hybrid DFT (HSE06) gives cubic K₁₂SiTe₃F₁₀ in Im3̄m, No. 229 a calculated smallest direct gap of 3.46 eV, a calculated band gap with SOC of 3.25 eV, a crystallographic density Dx of 2.91 g/cm3 and an energy relative to competing phases of 12 meV per atom.